Simulation summary

Crystal & Space group & Case & Theory & Result \\
\hline
ordered Si0.5Ge0.5 & P21 & under uniaxial strain of -3% in the [100] direction & r2SCAN & lattice constant a 5.632 Å; lattice constant b 6.996 Å; lattice constant c 5.832 Å; density 4.367 g/cm³; mean distance to the nearest neighbour 2.386 Å; shortest distance from Ge to its first shell of neighbours 2.375 Å \\
In3GaTeS3 & Pm & - & revM06 & calculated smallest direct gap 3.429 eV \\